{"formula": "CsCl-type SrTe", "case": "at 3 GPa", "xc": "LDA", "threshold energy for strong absorption (10 per micrometer) [eV]": 1.451, "reflectivity R(λ = 589 nm) [%]": 30.20, "n(589 nm)": 3.214, "extinction coefficient at 589 nm": 0.812, "n(193 nm)": 1.618, "extinction coefficient at 193 nm": 2.377, "experiment": "SrTe (Fm-3m) at ambient pressure: refractive index = 2.408 (at 589 nm)"}
{"formula": "CaOF", "sg": "C2/m, #12", "xc": "HSE", "remark": "doubtful", "reciprocal of the direction-averaged inverse hole effective mass [m_0]": 6.807}
{"formula": "C₁₄H₁₄N₄Se₄", "sg": "P1̄, #2", "xc": "rVV10", "remark": "without LO-TO splitting", "ω_max(Γ) [1/cm]": 3152}
{"formula": "BaSrCl₄", "sg": "P4/mmm, #123", "xc": "LDA", "remark": "doubtful", "reciprocal of the direction-averaged inverse hole effective mass [m_0]": 1.117}
{"formula": "K₂InBiBr₆", "sg": "R3, #146", "xc": "r²SCAN", "reciprocal of the direction-averaged inverse hole effective mass [m_0]": 0.332}
{"formula": "Zr₂N₂Te", "sg": "Immm, #71", "case": "+3% biaxial strain in the (001) plane, other dimensions held", "xc": "SOGGA11", "threshold energy for strong absorption (10 per micrometer) [eV]": 2.204, "reflectivity R(λ = 589 nm) [%]": 35.88, "n(589 nm)": 3.954, "extinction coefficient at 589 nm": 0.350, "n(193 nm)": 2.043, "extinction coefficient at 193 nm": 1.662}
{"formula": "ZrVPt₂Se₈", "sg": "P2/m, #10", "xc": "rVV10", "net magnetic moment μ [Bohr magnetons per atom]": 0.1}
{"formula": "VTa₈", "sg": "I4/mmm, #139", "case": "on the lattice of VMo8", "xc": "r²SCAN", "c33 [GPa]": 440.5, "c44 [GPa]": 95.38, "Voigt-Reuss-Hill Poisson ratio ν_VRH": 0.366, "isotropic aggregate VP [km/s]": 4.961, "shear sound speed (polycrystalline) [km/s]": 2.283, "Debye temperature ΘD from the average sound velocity [K]": 308.1}